First-principles data

adlayer of tmeda on Al-terminated Ni2Al3(10-11), 1.21 nm² cell, tmeda: tetramethylethylenediamine; optB88-vdW//rev-vdW-DF2 (remark: not checked against measurements); mean energy of adsorption per adsorbed species at 0.8 nm⁻² (more negative = stronger binding, zero = unbound) -1.72 eV; mean energy of adsorption per adsorbed species at 1.7 nm⁻² (more negative = stronger binding, zero = unbound) -1.47 eV; mean energy of adsorption per adsorbed species at 2.5 nm⁻² (more negative = stronger binding, zero = unbound) -1.29 eV